zircon-type hafnium silicate, Inᵢ diffusion, path: the lowest for long-range travel along one line, charge +1 by DFT-r2SCAN (remark: a rival form or path lies close; not checked against measurements) -> migration barrier at a hydrostatic volumetric strain of -1.5% 0.178 eV, migration barrier at a hydrostatic volumetric strain of +1.5% 0.179 eV, hopping barrier for (001) biaxial strain of -2% 0.161 eV, hopping barrier for (001) biaxial strain of +2% 0.178 eV, activation energy for migration in the most favorable orientation, uniaxially stressed along [100] to -1% strain 0.278 eV, activation energy for migration in the most favorable orientation, uniaxially stressed along [100] to +1% strain 0.293 eV
bare Si(111) reconstructed 2×2 with adatoms and rest atoms, S atom (in C2H5S; bonded to C, and to Si of the surface) of reacted EtSH (split into C2H5S (on Si) and H (on Si)), surface coverage 0.65 nm⁻² by r2SCAN on r2SCAN+rVV10 geometries (remark: the real surface's full reconstruction is left out; other products may be lower) -> S Bader charge (ground state) -0.72 e, Bader charge of S with the core hole (hole charge included) -0.42 e, adsorbate's uptake of Bader electrons in response to core ionisation (overstates the charge transfer) 0.34